AlGaTe2 (space group Cm) by rVV10 (remark: without LO-TO splitting) -> highest-frequency Γ mode without LO–TO splitting 358 cm^-1
Cs2KVBr6 (space group Fm-3m), (001)-layered antiferromagnetic order by r2SCAN -> net spin moment 0.00 μB per atom
ZrMoWO8 (space group Cm), under an applied pressure of 12 GPa by PBEsol -> V/N 11.7 Å³ per atom
Ba3V2O8 (space group C2/m) by HSE06 -> theoretical density 5.151 g/cm^3, average distance from each atom to its closest neighbor 1.920 Å, cell parameter a 10.06 Å, cell parameter along the b axis 5.808 Å, unit-cell parameter c 7.836 Å, cell angle beta (conventional cell) 115.4 deg [measured: Ba3V2O8 (Sr3(PO4)2 type, R-3m): density = 5.2 g/cm³ (single crystal, X-ray density, X-ray diffraction)]